First-principles data

Calculations on the etch step (*O)SiF3 + CHF3(g) → *OCHF2 + SiF4(g) (CHF3 breaking the last Si-O back bond; once the site has reacted with 2 HF) on amorphous SiO2 surface with a coverage of 4.1 OH/nm² (Si site with initial Si-F bond lengths of 1.56, 1.57 and 1.57 Å and Si-O of 1.60 Å, cleavage of the 1.60 Å bond, 1.45 nm² surface cell) with HSE06-D3(BJ)//r²SCAN+rVV10 with a CCSD(T) cluster correction (remark: not checked against measurements; one patch of a glass that a learned potential made; one site of one small amorphous model; the surface is metastable, as it has a lower form) yield an adsorption energy E_ads before reaction (negative = exothermic) of -0.25 eV, a reaction energy from separated reactants to separated products of 0.20 eV and a reaction energy from separated reactants to adsorbed products of -0.10 eV.